Relaxed structures from a DFT study of a Si dangling bond (backed by one Ge, one O and one Si) near the interface of HfO2/SiO2 on Si0.75Ge0.25(001) strained to Si

They can include metastable forms and reference structures, such as a clean host or a free molecule. Learned potentials proposed many of the starting structures, and made any amorphous part.

A reaction's end (Ge22H5Hf33O131Si100, net moment 1 μB), relaxed in r2SCAN:
291
Lattice="10.8885 0 0 0 10.8885 0 1.0626 -0.3853 38.1647" pbc="T T T"
O 2.824 2.772 0.077
O 8.292 8.142 0.123
Si 4.032 3.866 0.222
Si 9.459 9.274 0.199
Si 1.577 1.754 0.326
Si 1.981 7.061 0.293
Si 4.049 9.394 0.278
Si 7.188 6.985 0.398
Si 7.486 1.806 0.486
Si 9.124 3.576 0.484
Ge 2.807 0.061 1.54
Si 0.224 8.141 1.497
Si 8.497 0.055 1.633
Si 5.658 2.777 1.605
Si 3.052 5.51 1.638
Ge 5.569 8.185 1.625
Ge 8.283 5.394 1.731
Ge 0.048 2.759 1.762
Si 4.273 1.38 2.935
Ge 1.537 4.216 2.995
Si 9.787 6.795 2.959
Si 1.498 9.527 2.967
Ge 6.999 9.619 2.966
Si 6.894 4.096 3.131
Si 4.315 6.813 3.108
Si 9.745 1.298 3.172
Ge 8.38 8.165 4.346
Si 5.591 0.046 4.37
Ge 2.911 2.74 4.355
Si 8.322 2.718 4.424
Si 0.178 5.513 4.432
Si 2.889 8.205 4.366
Si 0.236 -0.041 4.467
Si 5.628 5.477 4.511
Si 1.565 1.373 5.8
Si 6.952 1.373 5.752
Si 4.236 4.111 5.783
Si 9.708 4.101 5.776
Si 7.018 6.835 5.821
Si 1.542 6.861 5.752
Si 9.718 9.525 5.773
Si 4.261 9.555 5.765
Ge 8.331 0.008 7.134
Ge 5.589 2.724 7.145
Si 2.941 0.048 7.163
Si 11.071 2.738 7.154
Ge 2.878 5.486 7.155
Si 8.384 5.476 7.17
Si 5.631 8.2 7.16
Ge 11.046 8.155 7.17
Si 9.71 1.377 8.522
Si 1.512 4.112 8.543
Ge 6.973 4.127 8.545
Si 4.287 6.825 8.537
Ge 1.545 9.575 8.544
Si 4.265 1.379 8.584
Si 9.7 6.802 8.596
Si 6.983 9.538 8.557
Si 5.662 0.032 9.926
Si 11.008 0.012 9.911
Si 2.914 2.802 9.896
Si 5.596 5.476 9.943
Si 8.333 8.182 9.938
Ge 8.339 2.707 9.951
Si 11.068 5.452 9.951
Ge 2.935 8.175 9.953
Si 1.519 1.411 11.136
Si 9.682 4.118 11.296
Si 1.536 6.807 11.332
Si 6.955 6.829 11.286
Si 9.669 9.54 11.344
Si 4.348 9.561 11.282
Si 6.973 1.346 11.386
Si 4.261 4.129 11.356
Ge 2.923 0.104 12.492
Ge 11.047 2.685 12.573
Si 5.615 2.737 12.733
Si 2.937 5.542 12.732
Ge 8.302 5.472 12.698
Ge 5.661 8.196 12.747
Si 11.065 8.177 12.681
Si 8.307 -0.031 12.781
Si 1.607 9.605 13.87
Si 4.253 1.335 14.045
Si 9.734 1.312 14.042
Ge 1.527 4.106 13.961
Si 6.93 4.087 14.145
Si 9.72 6.845 14.081
Si 4.211 6.934 14.193
Ge 7.015 9.528 14.349
Si 2.627 2.492 15.237
Si 0.505 0.188 15.292
Si 8.627 2.914 15.3
Si 10.833 5.203 15.299
Si 3.248 8.82 15.334
Si 5.827 5.761 15.436
Si 5.043 10.45 15.385
Si 8.238 7.832 15.623
O 1.539 1.374 15.738
O 9.699 4.075 15.762
O 7.049 6.744 15.887
O 8.136 2.126 16.65
O 3.126 3.212 16.601
O 11.138 10.272 16.71
H 5.268 0.001 16.793
H 3.36 5.841 16.799
O 2.396 5.94 16.802
O 2.47 8.736 16.827
O 5.113 5.409 16.881
H 2.242 6.832 17.134
O 8.895 8.046 17.122
Si 1.24 9.412 17.68
O 6.465 3.523 18.007
Si 7.844 2.682 18.142
Si 2.597 3.359 18.123
O 10.091 5.88 18.122
O 1.041 3.864 18.225
Si 5.32 4.621 18.282
Si 9.806 7.463 18.339
O 11.234 8.233 18.34
O 9.203 3.452 18.619
O 2.713 1.897 18.791
O 3.831 4.207 18.798
Si 10.504 4.443 18.784
O 1.909 10.283 18.861
O 7.429 1.494 19.133
O 5.971 5.539 19.446
Si 2.057 0.767 19.715
O 9.037 7.69 19.779
O 0.562 1.305 20.078
O 6.664 10.056 20.145
Si 7.526 0.534 20.416
O 10.712 4.698 20.358
O 9.125 0.254 20.59
Si 6.389 5.166 20.969
O 2.913 0.542 21.062
Si 10.378 1.029 21.227
O 7.832 4.513 21.253
Si 9.211 7.966 21.373
Hf 5.999 8.785 21.477
O 5.281 4.136 21.594
O 6.378 6.642 21.663
O 10.375 8.938 21.727
O 7.074 1.193 21.812
O 3.251 5.739 21.822
Hf 9.725 4.451 21.984
O 4.144 8.214 22.033
O 10.016 2.405 22.08
O 9.334 6.563 22.239
O 7.866 8.546 22.195
O 2.849 3.122 22.333
O 1.546 7.676 22.31
Si 3.886 4.346 22.353
O 11.022 0.263 22.505
Si 3.012 7.167 22.526
O 5.391 10.26 22.74
Hf 3.143 1.016 22.966
O 11.295 4.801 23.302
Hf 0.687 9.216 23.281
Hf 7.585 6.618 23.483
O 2.577 9.932 23.458
Hf 6.574 0.834 23.701
O 4.902 1.946 23.748
O 1.579 1.796 23.897
O 3.837 4.585 24.009
O 6.468 4.994 23.975
Hf 10.425 1.521 24.129
O 8.859 4.846 24.108
O 8.399 1.961 24.174
O 3.347 7.191 24.202
O 5.881 7.602 24.187
Hf 1.842 3.811 24.333
Hf 4.435 9.175 24.285
O 11.457 7.81 24.816
Hf 10.426 6.015 24.891
O 8.724 7.435 24.942
O 10.629 10.579 24.896
Hf 5.038 5.91 25.139
O 6.212 10.131 25.055
O 3.709 0.326 25.213
Hf 7.499 3.592 25.169
O 10.992 3.063 25.418
O 1.376 5.464 25.625
O 6.575 1.654 25.713
Hf 4.539 2.186 25.886
O 2.711 2.994 26.058
O 5.585 3.999 26.085
Hf 2.152 7.301 26.166
O 3.711 8.757 26.187
O 6.693 6.258 26.479
O 3.756 6.008 26.663
O 8.593 9.751 26.681
O 9.784 5.979 26.765
Hf 6.809 -0.263 26.92
Hf 8.292 7.569 26.939
Hf 10.513 10.4 26.948
O 1.446 0.758 27.005
O 1.274 9.102 27.025
O 7.991 3.741 27.062
Hf 3.011 10.457 27.06
O 9.914 1.434 27.186
Hf 0.931 2.698 27.315
O 4.684 0.868 27.511
O 6.485 8.797 27.715
Hf 6.502 4.898 28.046
O 1.939 6.886 28.227
O 9.967 7.93 28.174
O 7.259 1.114 28.353
O 10.382 3.896 28.358
Hf 8.869 2.477 28.533
O 2.233 3.773 28.475
O 4.898 3.646 28.601
Hf 3.371 5.453 28.647
O 8.015 6.156 28.702
Hf 9.947 5.837 28.906
O 5.216 6.367 29.004
O 2.762 9.705 29.022
O 10.611 10.317 29.032
Hf 0.827 8.494 29.134
Hf 5.589 1.862 29.361
O 0.914 1.849 29.501
Hf 5.754 8.308 29.545
O 7.29 3.452 29.557
O 5.401 10.467 29.817
O 3.719 1.491 30.051
O 11.06 6.92 30.269
O 9.269 1.865 30.428
Hf 2.346 2.951 30.356
O 2.897 5.094 30.534
O 7.371 8.185 30.521
Hf 10.889 0.473 30.741
Hf 3.597 10.345 30.675
O 9.525 4.652 30.887
O 4.389 8.451 31.042
O 0.909 9.345 31.043
O 5.838 2.491 31.392
Hf 7.917 3.228 31.548
O 1.936 0.841 31.755
O 1.041 3.673 31.805
Si 10.562 4.489 32.107
Si 7.697 8.387 32.091
O 3.486 3.362 32.226
O 7.059 4.914 32.221
Hf 11.15 7.853 32.297
O 9.867 0.076 32.431
O 2.378 7.196 32.413
O 9.158 7.825 32.357
O 7.449 9.935 32.462
Hf 2.499 5.168 32.612
Si 4.819 2.586 32.668
O 7.792 1.688 32.779
O 11.219 5.797 32.776
O 6.484 7.574 32.906
O 3.2 9.821 32.854
O 4.25 1.1 33.038
Si 8.393 0.229 33.073
Si 2.736 0.46 33.144
O 4.707 5.926 33.089
Hf 4.039 7.934 33.114
O 9.736 3.572 33.203
Si 6.357 5.921 33.237
O 5.425 3.307 34
O 11.181 8.709 34.086
O 1.909 0.766 34.459
O 2.422 5.173 34.574
O 8.243 0.047 34.697
O 7.167 5.821 34.65
Si 9.958 3.419 34.867
O 3.399 7.586 34.97
O 11.486 2.871 35.2
O 8.766 2.491 35.404
O 9.619 4.899 35.408
O 9.24 7.455 35.389
O 3.468 2.53 35.474
Si 5.094 2.785 35.527
Si 10.739 8.123 35.516
Si 1.935 1.95 35.578
Si 8.47 6.045 35.607
Si 2.42 6.425 35.595
Si 7.784 1.223 35.706
O 6.172 1.55 35.659
O 11.801 6.958 35.873
O 5.427 3.78 36.778
O 10.797 9.198 36.765
O 1.836 1.263 37.042
O 2.826 5.853 37.065
O 7.854 5.971 37.108
O 8.106 0.76 37.21
H 5.763 9.583 37.236
H 10.686 3.626 37.33
O 3.997 7.911 37.967

A reaction's end (Ge22H5Hf33O131Si100, net moment 1 μB), relaxed in r2SCAN:
291
Lattice="10.8885 0 0 0 10.8885 0 1.0626 -0.3853 38.1647" pbc="T T T"
O 2.837 2.776 0.075
O 8.305 8.146 0.122
Si 4.042 3.874 0.216
Si 9.47 9.282 0.194
Si 1.588 1.759 0.323
Si 1.993 7.07 0.288
Si 4.065 9.4 0.272
Si 7.199 6.991 0.397
Si 7.497 1.814 0.481
Si 9.139 3.583 0.479
Ge 2.824 0.068 1.535
Si 0.239 8.151 1.491
Si 8.51 0.063 1.629
Si 5.672 2.787 1.601
Si 3.066 5.518 1.631
Ge 5.583 8.192 1.623
Ge 8.3 5.401 1.728
Ge 0.062 2.765 1.758
Si 4.291 1.388 2.93
Ge 1.554 4.222 2.987
Si 9.806 6.803 2.954
Si 1.515 9.533 2.961
Ge 7.015 9.626 2.961
Si 6.912 4.103 3.127
Si 4.331 6.818 3.102
Si 9.762 1.304 3.168
Ge 2.929 2.749 4.348
Ge 8.399 8.173 4.339
Si 5.61 0.054 4.365
Si 8.342 2.725 4.419
Si 0.201 5.518 4.424
Si 2.907 8.211 4.36
Si 0.255 -0.035 4.461
Si 5.646 5.485 4.506
Si 6.973 1.38 5.746
Si 1.566 6.862 5.746
Si 1.585 1.378 5.791
Si 4.255 4.118 5.778
Si 9.733 4.109 5.768
Si 7.038 6.843 5.813
Si 9.736 9.532 5.767
Si 4.281 9.561 5.757
Ge 8.353 0.018 7.132
Si 0.208 2.745 7.145
Ge 5.607 2.728 7.136
Si 2.963 0.054 7.154
Ge 2.908 5.497 7.158
Si 8.406 5.484 7.158
Si 5.654 8.21 7.153
Ge 11.063 8.152 7.155
Si 9.736 1.391 8.518
Si 1.543 4.113 8.535
Ge 6.996 4.133 8.528
Si 4.323 6.837 8.542
Ge 1.565 9.572 8.519
Si 4.29 1.38 8.58
Si 9.715 6.809 8.588
Si 7 9.551 8.552
Si 5.685 0.039 9.932
Si 11.036 0.006 9.885
Ge 8.347 2.717 9.946
Si 2.95 2.807 9.892
Si 5.644 5.481 9.941
Si 11.089 5.452 9.929
Ge 2.961 8.196 9.944
Si 8.35 8.196 9.93
Si 1.562 1.386 11.105
Si 4.32 4.128 11.349
Si 9.701 4.132 11.286
Si 1.556 6.811 11.291
Si 6.997 6.843 11.301
Si 4.365 9.578 11.294
Si 9.68 9.562 11.326
Si 6.995 1.355 11.4
Ge 2.968 0.14 12.521
Ge 11.029 2.616 12.496
Si 11.1 8.206 12.617
Si 2.963 5.536 12.673
Ge 8.353 5.501 12.718
Si 8.322 -0.024 12.801
Si 5.675 2.757 12.772
Ge 5.658 8.182 12.753
Ge 1.542 4.034 13.787
Si 1.634 9.61 13.844
Si 9.756 1.322 14.064
Si 4.293 1.368 14.099
Si 7.004 4.128 14.184
Si 4.194 6.905 14.183
Ge 6.994 9.528 14.344
Si 9.96 7.092 14.37
Si 2.609 2.526 15.215
Si 11.002 5.195 15.21
Si 0.533 0.174 15.293
Si 8.745 2.994 15.334
Si 3.216 8.772 15.349
H 10.771 7.964 15.355
Si 5.018 10.421 15.401
Si 5.782 5.742 15.455
O 1.562 1.377 15.716
Si 8.158 7.85 15.688
O 9.885 4.108 15.794
O 6.967 6.768 15.911
O 1.16 5.845 16.303
H 1.958 5.327 16.452
O 2.937 3.375 16.574
O 8.208 2.214 16.668
O 11.173 10.283 16.72
H 5.274 -0.057 16.812
O 2.453 8.68 16.826
O 5.053 5.36 16.869
O 8.759 8.071 17.206
Si 1.23 9.352 17.678
O 6.468 3.536 18.038
Si 7.857 2.71 18.169
Si 2.555 3.329 18.153
O 9.981 5.896 18.157
O 1.043 3.92 18.338
Si 5.289 4.615 18.28
Si 9.729 7.484 18.377
O 11.15 8.252 18.359
O 2.673 1.823 18.69
O 9.209 3.461 18.694
O 3.814 4.145 18.806
Si 10.475 4.498 18.838
O 1.91 10.213 18.875
O 7.436 1.483 19.11
O 5.912 5.553 19.446
Si 2.045 0.72 19.681
O 8.979 7.711 19.827
O 0.559 1.281 20.05
O 6.657 10.06 20.14
Si 7.519 0.538 20.407
O 10.684 4.788 20.405
O 9.117 0.257 20.595
O 2.918 0.564 21.027
Si 6.356 5.181 20.964
Si 10.379 1.033 21.211
O 7.8 4.526 21.242
Si 9.17 7.98 21.412
Hf 5.976 8.792 21.468
O 5.254 4.149 21.596
O 6.355 6.654 21.665
O 7.056 1.205 21.796
O 3.223 5.751 21.822
O 10.329 8.956 21.77
Hf 9.682 4.458 22.002
O 4.124 8.223 22.045
O 10.013 2.415 22.055
O 7.824 8.561 22.232
O 2.821 3.134 22.319
Si 3.858 4.357 22.349
O 9.299 6.576 22.274
O 1.523 7.695 22.308
O 11.036 0.281 22.492
Si 2.985 7.179 22.529
O 5.37 10.269 22.73
Hf 3.122 1.028 22.94
O 11.263 4.806 23.312
Hf 0.671 9.231 23.289
O 2.564 9.95 23.446
Hf 7.547 6.63 23.502
Hf 6.555 0.843 23.685
O 4.876 1.948 23.735
O 1.57 1.808 23.897
O 3.81 4.589 24.007
O 6.438 4.997 23.978
Hf 10.413 1.534 24.114
O 8.829 4.855 24.119
O 8.385 1.975 24.159
O 3.316 7.198 24.204
O 5.848 7.605 24.206
Hf 1.817 3.822 24.336
Hf 4.413 9.187 24.282
O 11.435 7.823 24.821
Hf 10.4 6.03 24.89
O 10.61 10.596 24.89
O 8.699 7.446 24.952
O 6.197 10.14 25.044
Hf 5.009 5.911 25.144
O 3.692 0.327 25.215
Hf 7.474 3.596 25.171
O 10.973 3.061 25.418
O 1.349 5.473 25.628
O 6.554 1.662 25.697
Hf 4.514 2.188 25.873
O 2.691 3.003 26.06
O 5.559 4 26.09
Hf 2.129 7.309 26.168
O 3.689 8.764 26.185
O 6.672 6.261 26.481
O 3.73 6.013 26.666
O 8.577 9.761 26.68
O 9.763 5.988 26.767
Hf 6.794 -0.253 26.909
Hf 8.27 7.578 26.944
Hf 10.496 10.411 26.946
O 1.43 0.765 27.006
O 1.255 9.111 27.026
O 7.969 3.747 27.063
Hf 2.995 10.464 27.061
O 9.899 1.442 27.191
Hf 0.914 2.705 27.316
O 4.666 0.883 27.508
O 6.467 8.808 27.711
Hf 6.483 4.906 28.05
O 1.918 6.895 28.229
O 9.947 7.937 28.179
O 7.24 1.124 28.344
O 10.364 3.904 28.357
Hf 8.851 2.485 28.532
O 2.214 3.783 28.477
O 4.878 3.662 28.616
Hf 3.353 5.463 28.651
O 7.997 6.162 28.706
Hf 9.93 5.845 28.906
O 5.198 6.381 29.004
O 2.746 9.71 29.022
O 10.595 10.325 29.03
Hf 11.697 8.502 29.133
Hf 5.573 1.871 29.358
O 0.9 1.857 29.503
Hf 5.741 8.32 29.543
O 7.274 3.459 29.559
O 5.385 10.475 29.814
O 3.704 1.497 30.051
O 11.043 6.927 30.27
O 9.252 1.87 30.428
Hf 2.333 2.959 30.355
O 2.88 5.104 30.538
O 7.359 8.198 30.52
Hf 10.875 0.48 30.739
Hf 3.581 10.352 30.674
O 9.513 4.656 30.889
O 4.378 8.46 31.042
O 0.895 9.352 31.041
O 5.827 2.493 31.391
Hf 7.904 3.233 31.548
O 1.923 0.846 31.756
O 1.03 3.677 31.807
Si 10.551 4.493 32.108
Si 7.686 8.396 32.09
O 3.478 3.37 32.225
O 7.049 4.92 32.222
Hf 11.139 7.858 32.294
O 9.857 0.084 32.431
O 2.367 7.201 32.414
O 9.146 7.834 32.357
O 7.437 9.943 32.464
Hf 2.488 5.173 32.613
Si 4.809 2.59 32.666
O 7.781 1.696 32.784
O 11.208 5.802 32.776
O 6.474 7.581 32.904
O 3.188 9.827 32.853
O 4.238 1.106 33.038
Si 8.383 0.236 33.074
Si 2.725 0.465 33.143
O 4.699 5.933 33.092
Hf 4.029 7.941 33.112
O 9.729 3.576 33.206
Si 6.349 5.928 33.238
O 5.42 3.311 33.997
O 11.177 8.713 34.083
O 1.902 0.772 34.461
O 2.413 5.18 34.576
O 8.238 0.053 34.698
O 7.162 5.83 34.651
Si 9.954 3.425 34.867
O 3.391 7.595 34.969
O 11.482 2.877 35.203
O 8.763 2.497 35.409
O 9.615 4.905 35.408
O 9.237 7.462 35.39
O 3.465 2.538 35.475
Si 5.092 2.791 35.524
Si 10.736 8.13 35.514
Si 1.933 1.957 35.578
Si 8.467 6.053 35.606
Si 2.415 6.433 35.595
Si 7.781 1.229 35.707
O 6.168 1.556 35.661
O 11.796 6.965 35.878
O 5.43 3.789 36.772
O 10.799 9.208 36.76
O 1.841 1.27 37.043
O 2.828 5.862 37.064
O 7.856 5.979 37.11
O 8.106 0.766 37.211
H 5.781 9.588 37.23
H 10.702 3.637 37.328
O 4.013 7.917 37.961

A reaction's end (Ge22H5Hf33O131Si100, net moment 1 μB), relaxed in r2SCAN:
291
Lattice="10.8885 0 0 0 10.8885 0 1.0626 -0.3853 38.1647" pbc="T T T"
O 2.825 2.77 0.071
O 8.292 8.141 0.118
Si 4.032 3.866 0.215
Si 9.459 9.274 0.193
Si 1.578 1.752 0.32
Si 1.981 7.06 0.287
Si 4.05 9.393 0.267
Si 7.188 6.984 0.391
Si 7.486 1.805 0.479
Si 9.125 3.574 0.474
Ge 2.808 0.059 1.529
Si 0.225 8.14 1.488
Si 8.497 0.054 1.626
Si 5.659 2.776 1.597
Si 3.053 5.509 1.629
Ge 5.568 8.183 1.615
Ge 8.284 5.392 1.72
Ge 0.048 2.757 1.753
Si 4.273 1.379 2.923
Si 9.787 6.793 2.946
Ge 1.537 4.215 2.982
Si 1.499 9.525 2.956
Ge 6.998 9.617 2.954
Si 6.896 4.094 3.12
Si 4.316 6.81 3.097
Si 9.746 1.297 3.163
Ge 2.91 2.739 4.34
Ge 8.379 8.162 4.33
Si 5.59 0.045 4.356
Si 8.323 2.716 4.413
Si 0.179 5.511 4.416
Si 2.89 8.203 4.353
Si 0.236 -0.044 4.456
Si 5.629 5.473 4.499
Si 6.95 1.371 5.736
Si 1.541 6.857 5.734
Si 4.262 9.553 5.748
Si 1.565 1.372 5.784
Si 4.235 4.105 5.769
Si 9.712 4.101 5.759
Si 7.018 6.834 5.804
Si 9.715 9.521 5.758
Si 2.942 0.045 7.145
Ge 8.327 0.005 7.118
Ge 5.585 2.715 7.131
Si 11.072 2.736 7.137
Ge 2.877 5.483 7.136
Si 8.386 5.475 7.149
Si 5.632 8.199 7.143
Ge 11.044 8.149 7.151
Si 9.708 1.376 8.5
Si 1.518 4.106 8.526
Ge 6.975 4.123 8.516
Si 4.284 6.826 8.513
Si 6.979 9.538 8.545
Ge 1.541 9.574 8.518
Si 4.265 1.365 8.573
Si 9.695 6.801 8.579
Si 5.656 0.015 9.929
Si 11.008 0.011 9.884
Ge 8.326 2.696 9.927
Si 2.919 2.792 9.881
Si 11.066 5.445 9.924
Si 5.599 5.475 9.904
Ge 2.931 8.179 9.927
Si 8.336 8.192 9.922
Si 1.521 1.398 11.115
Si 4.287 4.12 11.318
Si 9.676 4.106 11.258
Si 1.531 6.811 11.29
Si 6.932 6.844 11.251
Si 4.325 9.55 11.291
Si 9.671 9.557 11.328
Si 6.968 1.339 11.381
Ge 2.918 0.11 12.503
Ge 11.017 2.647 12.535
Si 2.947 5.53 12.646
Ge 8.287 5.48 12.628
Si 11.077 8.197 12.648
Si 5.63 2.739 12.734
Si 8.298 -0.032 12.787
Ge 5.639 8.172 12.756
Ge 1.535 4.07 13.849
Si 1.614 9.599 13.881
Si 9.675 6.873 13.986
Si 4.255 1.347 14.057
Si 9.731 1.314 14.066
Si 6.978 4.106 14.112
Si 4.006 6.747 14.432
Ge 6.996 9.516 14.36
Si 10.869 5.265 15.127
Si 2.607 2.513 15.221
Si 0.511 0.179 15.306
Si 8.699 3 15.301
Si 5.87 5.731 15.447
H 3.155 5.981 15.445
Si 3.236 8.819 15.375
Si 5.028 10.449 15.396
Si 8.258 7.835 15.62
O 1.534 1.387 15.735
O 9.807 4.148 15.755
O 7.082 6.739 15.863
O 0.748 6.217 16.216
O 8.146 2.251 16.643
O 3.048 3.304 16.573
O 11.15 10.26 16.72
H 5.279 0.007 16.797
H 1.381 5.825 16.825
O 5.235 5.321 16.891
O 2.473 8.723 16.855
O 8.907 8.049 17.116
Si 1.24 9.381 17.697
Si 2.6 3.383 18.123
Si 7.891 2.676 18.182
O 6.485 3.475 18.207
O 1.093 4.046 18.215
Si 5.351 4.615 18.32
O 9.975 5.893 18.276
Si 9.777 7.495 18.381
O 11.205 8.255 18.406
O 9.27 3.415 18.659
O 2.652 1.912 18.753
O 3.837 4.215 18.791
Si 10.508 4.472 18.847
O 1.908 10.283 18.864
O 7.551 1.394 19.077
O 5.95 5.579 19.476
Si 2.037 0.771 19.702
O 8.985 7.782 19.803
O 11.429 1.306 20.072
O 6.675 10.039 20.151
Si 7.547 0.51 20.417
O 10.768 4.653 20.42
O 9.132 0.215 20.678
O 2.912 0.578 21.04
Si 6.397 5.169 20.982
O 7.84 4.504 21.239
Si 10.392 1.022 21.252
Si 9.19 7.99 21.4
Hf 6.002 8.773 21.479
O 5.287 4.138 21.605
O 6.394 6.639 21.691
O 7.049 1.216 21.777
O 3.256 5.74 21.831
O 10.364 8.939 21.783
Hf 9.719 4.447 22.013
O 4.15 8.211 22.049
O 10.025 2.398 22.105
O 9.314 6.563 22.23
O 7.854 8.561 22.242
O 2.845 3.13 22.335
O 1.551 7.679 22.321
Si 3.89 4.347 22.359
O 11.082 0.273 22.514
Si 3.015 7.167 22.539
O 5.399 10.257 22.733
Hf 3.135 1.021 22.954
O 11.296 4.811 23.321
Hf 0.7 9.217 23.302
Hf 7.588 6.626 23.508
O 2.595 9.937 23.454
Hf 6.575 0.842 23.677
O 4.895 1.94 23.737
O 1.593 1.806 23.919
O 3.844 4.581 24.018
O 6.474 4.993 23.984
Hf 10.437 1.524 24.142
O 8.864 4.852 24.121
O 8.405 1.959 24.17
O 3.351 7.189 24.214
O 5.883 7.602 24.211
Hf 1.848 3.819 24.345
Hf 4.444 9.181 24.289
O 11.469 7.809 24.834
Hf 10.435 6.016 24.911
O 10.636 10.578 24.901
O 8.741 7.44 24.958
O 6.221 10.141 25.044
Hf 5.042 5.908 25.148
O 3.713 0.325 25.222
Hf 7.502 3.588 25.177
O 10.994 3.068 25.427
O 1.384 5.465 25.645
O 6.574 1.66 25.699
Hf 4.539 2.185 25.878
O 2.716 3 26.07
O 5.589 3.997 26.095
Hf 2.163 7.304 26.179
O 3.718 8.762 26.193
O 6.703 6.257 26.485
O 3.766 6.01 26.674
O 8.6 9.753 26.684
O 9.788 5.976 26.781
Hf 6.818 -0.258 26.91
O 1.45 0.76 27.009
Hf 8.297 7.573 26.95
O 1.282 9.105 27.034
Hf 10.519 10.4 26.955
O 7.996 3.741 27.067
Hf 3.018 10.462 27.066
O 9.918 1.434 27.185
Hf 0.937 2.7 27.323
O 4.688 0.88 27.512
O 6.487 8.805 27.712
Hf 6.508 4.901 28.053
O 1.951 6.892 28.238
O 9.973 7.933 28.182
O 7.261 1.117 28.346
O 10.385 3.895 28.365
Hf 8.873 2.475 28.535
O 2.235 3.778 28.483
O 4.9 3.658 28.616
Hf 3.381 5.454 28.657
O 8.019 6.159 28.712
Hf 9.95 5.835 28.916
O 5.224 6.374 29.01
O 2.767 9.709 29.029
O 10.615 10.319 29.036
Hf 0.833 8.495 29.14
Hf 5.592 1.865 29.359
O 0.917 1.851 29.504
Hf 5.758 8.316 29.544
O 7.294 3.451 29.559
O 5.407 10.474 29.819
O 3.722 1.494 30.051
O 11.066 6.919 30.274
O 9.271 1.864 30.432
Hf 2.348 2.952 30.36
O 2.901 5.096 30.542
O 7.376 8.192 30.518
Hf 10.892 0.474 30.744
Hf 3.605 10.351 30.679
O 9.527 4.654 30.89
O 4.396 8.456 31.044
O 0.909 9.345 31.047
O 5.841 2.491 31.392
Hf 7.919 3.227 31.549
O 1.939 0.842 31.755
O 1.042 3.672 31.808
Si 10.563 4.489 32.11
Si 7.699 8.387 32.089
O 3.487 3.361 32.229
O 7.059 4.913 32.216
Hf 11.152 7.852 32.298
O 9.869 0.077 32.433
O 2.379 7.196 32.414
O 9.159 7.824 32.357
O 7.45 9.934 32.462
Hf 2.5 5.167 32.614
Si 4.821 2.584 32.666
O 7.792 1.688 32.782
O 11.22 5.796 32.781
O 6.485 7.574 32.901
O 3.201 9.821 32.856
O 4.253 1.098 33.036
Si 8.394 0.228 33.073
Si 2.738 0.46 33.144
O 4.708 5.926 33.089
Hf 4.041 7.934 33.113
O 9.735 3.57 33.203
Si 6.358 5.921 33.232
O 5.429 3.307 33.997
O 11.183 8.711 34.085
O 1.909 0.766 34.457
O 2.422 5.172 34.575
O 7.169 5.821 34.645
O 8.244 0.045 34.697
Si 9.957 3.418 34.865
O 3.4 7.586 34.969
O 11.486 2.871 35.197
O 8.766 2.49 35.405
O 9.619 4.898 35.406
O 9.242 7.454 35.386
O 3.468 2.53 35.471
Si 5.095 2.785 35.523
Si 10.74 8.124 35.513
Si 1.935 1.951 35.574
Si 8.471 6.045 35.602
Si 2.42 6.426 35.593
Si 7.783 1.222 35.703
O 6.171 1.549 35.657
O 11.802 6.959 35.873
O 5.428 3.781 36.773
O 10.796 9.2 36.76
O 1.836 1.263 37.037
O 2.825 5.849 37.063
O 7.853 5.971 37.102
O 8.104 0.756 37.206
H 5.764 9.58 37.224
H 10.689 3.624 37.322
O 3.996 7.911 37.958
